DFT results

Cs2 Ge1 O12 Te3 in R$\bar{3}$m
functional: the study of doping limits (r2SCAN, against HSE06's band edges)
E$_{pin}$(p-type) − E$_{VBM}$: 1.99 eV

Ga1 N1 O2 Zn2 in P6$_{3}$mc
functional: the study of doping limits (r2SCAN, against HSE06's band edges)
E$_{pin}$(p-type) − E$_{VBM}$: 2.16 eV
upper limit of the Fermi level under n-type doping, measured down from the CBM: -0.72 eV

MgAl2O4 spinel in Fd-3m
functional: the study of doping limits (r2SCAN, against HSE06's band edges)
E$_{pin}$(p-type) − E$_{VBM}$: 2.44 eV

Al1 Cu1 Mg2 Se4 in Pmn2$_{1}$
functional: the study of doping limits (r2SCAN, against HSE06's band edges)
E$_{pin}$(p-type) − E$_{VBM}$: 0.73 eV
upper limit of the Fermi level under n-type doping, measured down from the CBM: 1.09 eV
doping limit (lesser of n-type and p-type): 0.73 eV